First-principles data

CuInP2S6-type monolayer of CuGaP2S6 in its polar form, the polar form is taken with its dipole pointing up, in an applied vertical field D/ε0, positive upward, atoms held fixed
functional: r2SCAN+rVV10
remark: not checked against measurements
electronic polarizability per area α_⊥/ε_0 (from the slope of the potential step versus applied field): 5.03 Å